DFT results

When Nb<sub>2</sub>Hf<sub>3</sub>C<sub>5</sub> (space group R-3m, No. 166) is calculated with DFT (PBEsol), the density of states within about 0.2 eV of the Fermi level is 0.291 states/eV per atom.
When ruthenium(III) bromide (space group P6<sub>3</sub>/mcm, No. 193) ((0001) biaxial strain, ε = -2.4%) is calculated with DFT-LDA, the density of states within about 0.2 eV of the Fermi level is 0.646 states/eV per atom, the energy relative to the unstrained cell is 5.827 meV/atom and the mean in-plane stress, positive in tension is -1.855 GPa.
When ordered Zr<sub>0.5</sub>Ti<sub>0.5</sub>Si (space group Pmmn, No. 59) is calculated with DFT (PBEsol), the density of states within about 0.2 eV of the Fermi level is 0.422 states/eV per atom.
When SnNi<sub>2</sub>Hf<sub>2</sub> (space group P4/mbm, No. 127) is calculated with MS2, the density of states within about 0.2 eV of the Fermi level is 0.425 states/eV per atom.
We ran DFT (PBE) on ordered Sn<sub>0.2</sub>Ge<sub>0.2</sub>Si<sub>0.6</sub> (space group R3m, No. 160) and found that its density of states within about 0.2 eV of the Fermi level is 0.042 states/eV per atom.
We ran r2SCAN meta-GGA on fcc molybdenum and found that its density of states within about 0.2 eV of the Fermi level is 1.158 states/eV per atom and its mean Fermi velocity is 5.611 10⁵ m/s.
When TaScN<sub>2</sub> (space group P6<sub>3</sub>/mmc, No. 194) (shear strain of +1.5% between the [0001] and [1-100] directions) is calculated with DFT (PBEsol), the density of states within about 0.2 eV of the Fermi level is 0.019 states/eV per atom, the energy relative to the unstrained cell is 1.527 meV/atom and the shear stress is 3.086 GPa.
When HgNa<sub>3</sub> (space group I4/mmm, No. 139) (same cell size and shape as Ce<sub>3</sub>Hg) is calculated with DFT (PBEsol), the density of states within about 0.2 eV of the Fermi level is 0.406 states/eV per atom and the mean Fermi velocity is 7.836 10⁵ m/s.
When LiGaZr2O6 (space group P4/mmm) is calculated with DFT (PBEsol), the density of states within about 0.2 eV of the Fermi level is 0.605 states/eV per atom.
We ran r2SCAN meta-GGA on D023 hafnium trialuminide (space group I4/mmm, No. 139) and found that its density of states within about 0.2 eV of the Fermi level is 0.272 states/eV per atom.
We ran r2SCAN+D3(BJ) on cubic perovskite WLiO<sub>3</sub> (space group Pm-3m, No. 221) and found that its density of states within about 0.2 eV of the Fermi level is 0.195 states/eV per atom.
We ran PBE+SOC on AlRu<sub>2</sub>Ti (space group P4/mmm, No. 123) (+2% strain applied along the [001] axis) and found that its density of states within about 0.2 eV of the Fermi level is 0.606 states/eV per atom and its mean Fermi velocity is 3.851 10⁵ m/s.
When TiWS<sub>2</sub>Se<sub>2</sub> (space group P3m1, No. 156) is calculated with GFN1-xTB (tight binding) (remark: doubtful: it relaxed to a cell whose proportions differ from the given one's by over 8%), the density of states within about 0.2 eV of the Fermi level is 0.559 states/eV per atom.
When PtCo2NiB2 (space group Cm) (on the lattice of MnCo2NiB2) is calculated with BLYP, the density of states within about 0.2 eV of the Fermi level is 0.694 states/eV per atom, the spin polarisation near the Fermi level is 4.58 % and the largest spin moment on one atom is 0.511 μB.
We ran DFT (PBE) on ditungsten carbide (space group Pnnm, No. 58) and found that its density of states within about 0.2 eV of the Fermi level is 0.506 states/eV per atom.
We ran AM05+SOC on hcp Ir (space group P63/mmc) and found that its density of states within about 0.2 eV of the Fermi level is 1.183 states/eV per atom.
When cubic Laves phase Rh<sub>2</sub>Y is calculated with DFT (PBEsol), the density of states within about 0.2 eV of the Fermi level is 0.556 states/eV per atom.
We ran DFT (PBE) on Ga (space group Cmce) and found that its density of states within about 0.2 eV of the Fermi level is 0.217 states/eV per atom.
When GaMn (space group P2<sub>1</sub>3, No. 198) is calculated with r2SCAN meta-GGA, the density of states within about 0.2 eV of the Fermi level is 0.513 states/eV per atom, the spin polarisation near the Fermi level is -35.75 % and the largest spin moment on one atom is 3.091 μB.
We ran DFT (PBE) on MnCoFe<sub>2</sub> (space group P4/mmm, No. 123) and found that its density of states within about 0.2 eV of the Fermi level is 0.967 states/eV per atom, its mean Fermi velocity is 2.126 10⁵ m/s, its spin polarisation near the Fermi level is 22.27 % and its largest spin moment on one atom is 2.412 μB.
When FeSbS<sub>2</sub>Te<sub>2</sub> (space group P-6m2, No. 187) is calculated with DFT-LDA, the density of states within about 0.2 eV of the Fermi level is 0.684 states/eV per atom, the spin polarisation near the Fermi level is -10.26 % and the largest spin moment on one atom is 1.254 μB.
When WMoGeSi3 (space group Cm) is calculated with DFT (PBEsol), the density of states within about 0.2 eV of the Fermi level is 0.110 states/eV per atom.
We ran rSCAN on rock-salt hafnium nitride (space group Fm-3m, No. 225) (+1.5% biaxial strain in (001), no Poisson relaxation) and found that its density of states within about 0.2 eV of the Fermi level is 0.293 states/eV per atom and its mean Fermi velocity is 11.11 10⁵ m/s.
When AuSn (space group P63/mmc) (on the lattice of PtSn) is calculated with RPBE, the density of states within about 0.2 eV of the Fermi level is 0.316 states/eV per atom and the mean Fermi velocity is 11.32 10⁵ m/s.
When ReTaS<sub>4</sub> (space group P-6m2, No. 187) is calculated with r2SCAN meta-GGA, the density of states within about 0.2 eV of the Fermi level is 0.537 states/eV per atom, the spin polarisation near the Fermi level is 20.12 % and the largest spin moment on one atom is 0.511 μB.
We ran DFT (PBE) on ordered HgSe<sub>0.5</sub>Te<sub>0.5</sub> (space group Amm2, No. 38) (same cell size and shape as Cd<sub>2</sub>SeTe) and found that its density of states within about 0.2 eV of the Fermi level is 0.382 states/eV per atom and its mean Fermi velocity is 5.924 10⁵ m/s.
When CrMoB<sub>8</sub> (space group C2/m, No. 12) (under an applied pressure of 9 GPa) is calculated with PW91, the density of states within about 0.2 eV of the Fermi level is 0.097 states/eV per atom.
When NiRhMnSi (space group F-43m, No. 216) is calculated with RPBE, the density of states within about 0.2 eV of the Fermi level is 0.785 states/eV per atom, the mean Fermi velocity is 3.636 10⁵ m/s, the spin polarisation near the Fermi level is -34.58 % and the largest spin moment on one atom is 3.699 μB.
When GaInSe<sub>3</sub> (space group R-3, No. 148) is calculated with DFT (PBE) (remark: doubtful), the density of states within about 0.2 eV of the Fermi level is 0.033 states/eV per atom.
When WLiO<sub>2</sub> (space group R-3m, No. 166) is calculated with DFT (PBE), the density of states within about 0.2 eV of the Fermi level is 0.220 states/eV per atom and the mean Fermi velocity is 6.978 10⁵ m/s.
When TiHfCN (space group P4/mmm, No. 123) is calculated with DFT (PBEsol), the density of states within about 0.2 eV of the Fermi level is 0.282 states/eV per atom, the mean Fermi velocity is 6.899 10⁵ m/s, the shear modulus (Hill average) is 202.5 GPa, the Young's modulus (Hill average) is 488.3 GPa, the elastic constant C11 is 558.8 GPa and the elastic constant C12 is 188.4 GPa.
We ran DFT (PBE) on AlGa<sub>3</sub>N<sub>3</sub>Sb (space group P3m1, No. 156) (same cell size and shape as Ga<sub>3</sub>AlN<sub>3</sub>As) and found that its density of states within about 0.2 eV of the Fermi level is 0.365 states/eV per atom.